First-principles data

Crystal; Case; Functional; Remark; Result
the gas-phase ligand exchange MoF5 + SiH2Cl2 → MoHF4 + SiHCl2F; -; CCSD(T)//ωB97X-D3(BJ); not checked against measurements; enthalpy change from reactants to products at 298 K -62.8 kJ/mol
amorphous mixed oxide of indium, gallium and zinc in the atomic proportions 4:2:3; "O atom (neighbours In at 2.07 Å (which has 5 O), In at 2.11 Å (6 O), In at 2.11 Å (4 O); 3.25 Å from the defect) at an O vacancy holding one H (charge 0; as H on metal; the missing O was bonded to 3 In; nearest metals In at 2.0 Å, In at 2.0 Å, In at 2.3 Å, Zn at 2.8 Å and Zn at 3.0 Å)"; r2SCAN meta-GGA; "a learned potential made the glass; it may ionize in a larger cell; this form is never the stable one in HSE06"; "spin-up minus spin-down s-electron count in the atomic PAW sphere 0.007 electrons; l = 1 projected spin population in the atom's PAW augmentation sphere 0.040 electrons"
reaction Ru(dmbd)(CO)3* → Ru(dmbd)(CO)2* + CO* on Ru(10-15) precovered with 5.9 CO per nm²; 1.69 nm² cell, dmbd: 2,3-dimethylbutadiene; rev-vdW-DF2; "this method missed its lab check on clean surfaces' barriers; any barrier to entering the layer is left out; no saddle, and the path may rise further"; maximum energy along the proposed reaction path, relative to the gas-phase reactant -4.06 eV
CH3CH2I(a) → CH3CHI(a) + H(a) on the Ir(111) surface with a preadsorbed fluorine density of 11.6 atoms/nm²; 1.03 nm² surface supercell; harmonic transition-state theory on rev-vdW-DF2; "this method missed its lab check on clean surfaces' barriers; any barrier to entering the layer is left out"; base-10 logarithm of the reaction probability per incident gas molecule at 300 °C, if not blocked by the layer 0.0